Calculated properties

r2SCAN+rVV10 gives Ge3 Sn1 Te4 (space group R3m) an a-axis lattice thermal conductivity at 300 K (r2SCAN, phonon BTE) of 2.51 W/(m K), a κL along b at 300 K (r2SCAN, phonon BTE) of 2.51 W/(m K), a lattice thermal conductivity along the c axis at 300 K (BTE, r2SCAN) of 2.03 W/(m K), a r2SCAN BTE mean free path Λ50 at 50% thermal conductivity accumulation at 300 K of 10.4 nm, an average lattice thermal conductivity κL at 300 K without isotope scattering (Boltzmann transport equation, r2SCAN) of 2.38 W/(m K) and a four-phonon (4ph) share of scattering among the phonons responsible for heat transport at 300 K from the Peierls–Boltzmann equation in r2SCAN of 14.4 %. r2SCAN+rVV10 gives Al7 Te10 (space group R32) an a-axis lattice thermal conductivity at 300 K (r2SCAN, phonon BTE) of 1.30 W/(m K), a κL along b at 300 K (r2SCAN, phonon BTE) of 1.30 W/(m K), a lattice thermal conductivity along the c axis at 300 K (BTE, r2SCAN) of 1.86 W/(m K), a r2SCAN BTE mean free path Λ50 at 50% thermal conductivity accumulation at 300 K of 104.3 nm, an average lattice thermal conductivity κL at 300 K without isotope scattering (Boltzmann transport equation, r2SCAN) of 1.51 W/(m K) and a four-phonon (4ph) share of scattering among the phonons responsible for heat transport at 300 K from the Peierls–Boltzmann equation in r2SCAN of 14.3 %. r2SCAN+rVV10 predicts that Cu1 Ga1 Ge2 P4 (space group Pc) has an a-axis lattice thermal conductivity at 300 K (r2SCAN, phonon BTE) of 49.06 W/(m K), a κL along b at 300 K (r2SCAN, phonon BTE) of 50.36 W/(m K), a lattice thermal conductivity along the c axis at 300 K (BTE, r2SCAN) of 46.85 W/(m K), a r2SCAN BTE mean free path Λ50 at 50% thermal conductivity accumulation at 300 K of 414.7 nm, an average lattice thermal conductivity κL at 300 K without isotope scattering (Boltzmann transport equation, r2SCAN) of 52.77 W/(m K) and a four-phonon (4ph) share of scattering among the phonons responsible for heat transport at 300 K from the Peierls–Boltzmann equation in r2SCAN of 9.8 %. r2SCAN predicts that chalcopyrite CuBSe2 (space group I-42d) has an a-axis lattice thermal conductivity at 300 K (r2SCAN, phonon BTE) of 6.92 W/(m K), a κL along b at 300 K (r2SCAN, phonon BTE) of 6.92 W/(m K), a lattice thermal conductivity along the c axis at 300 K (BTE, r2SCAN) of 7.93 W/(m K), a r2SCAN BTE mean free path Λ50 at 50% thermal conductivity accumulation at 300 K of 100.3 nm, an average lattice thermal conductivity κL at 300 K without isotope scattering (Boltzmann transport equation, r2SCAN) of 7.52 W/(m K) and a four-phonon (4ph) share of scattering among the phonons responsible for heat transport at 300 K from the Peierls–Boltzmann equation in r2SCAN of 6.5 %. When ZrSiO4 (zircon, I41/amd) is measured, the thermal conductivity is 0.0401 W/(cm K), or 4.01 W/(m K) (single crystal, in the basal plane, 318.7 K, natural crystal with some impurity) and the thermal conductivity is 4.05 W/(m K) (single crystal, along c, 311 K, natural mineral, high vacuum apparatus). r2SCAN predicts that reidite (zirconium silicate) has an a-axis lattice thermal conductivity at 300 K (r2SCAN, phonon BTE) of 18.24 W/(m K), a κL along b at 300 K (r2SCAN, phonon BTE) of 18.24 W/(m K), a lattice thermal conductivity along the c axis at 300 K (BTE, r2SCAN) of 12.13 W/(m K), a r2SCAN BTE mean free path Λ50 at 50% thermal conductivity accumulation at 300 K of 53.3 nm, an average lattice thermal conductivity κL at 300 K without isotope scattering (Boltzmann transport equation, r2SCAN) of 16.52 W/(m K) and a four-phonon (4ph) share of scattering among the phonons responsible for heat transport at 300 K from the Peierls–Boltzmann equation in r2SCAN of 1.9 %. r2SCAN gives calcite LuBO3 (space group R-3c) an a-axis lattice thermal conductivity at 300 K (r2SCAN, phonon BTE) of 8.61 W/(m K), a κL along b at 300 K (r2SCAN, phonon BTE) of 8.61 W/(m K), a lattice thermal conductivity along the c axis at 300 K (BTE, r2SCAN) of 9.40 W/(m K), a r2SCAN BTE mean free path Λ50 at 50% thermal conductivity accumulation at 300 K of 51.5 nm, an average lattice thermal conductivity κL at 300 K without isotope scattering (Boltzmann transport equation, r2SCAN) of 9.00 W/(m K) and a four-phonon (4ph) share of scattering among the phonons responsible for heat transport at 300 K from the Peierls–Boltzmann equation in r2SCAN of 5.0 %. r2SCAN gives Pb2O3 (lead sesquioxide) (space group P2_1/c) an a-axis lattice thermal conductivity at 300 K (r2SCAN, phonon BTE) of 1.79 W/(m K), a κL along b at 300 K (r2SCAN, phonon BTE) of 2.14 W/(m K), a lattice thermal conductivity along the c axis at 300 K (BTE, r2SCAN) of 2.06 W/(m K), a r2SCAN BTE mean free path Λ50 at 50% thermal conductivity accumulation at 300 K of 17.4 nm, an average lattice thermal conductivity κL at 300 K without isotope scattering (Boltzmann transport equation, r2SCAN) of 1.99 W/(m K) and a four-phonon (4ph) share of scattering among the phonons responsible for heat transport at 300 K from the Peierls–Boltzmann equation in r2SCAN of 8.5 %. r2SCAN gives As1 O13 Pb4 Sn2 Ta1 (space group Pmn2_1) an a-axis lattice thermal conductivity at 300 K (r2SCAN, phonon BTE) of 1.21 W/(m K), a κL along b at 300 K (r2SCAN, phonon BTE) of 1.02 W/(m K), a lattice thermal conductivity along the c axis at 300 K (BTE, r2SCAN) of 1.03 W/(m K), a r2SCAN BTE mean free path Λ50 at 50% thermal conductivity accumulation at 300 K of 1.2 nm, an average lattice thermal conductivity κL at 300 K without isotope scattering (Boltzmann transport equation, r2SCAN) of 1.09 W/(m K) and a four-phonon (4ph) share of scattering among the phonons responsible for heat transport at 300 K from the Peierls–Boltzmann equation in r2SCAN of 20.0 %.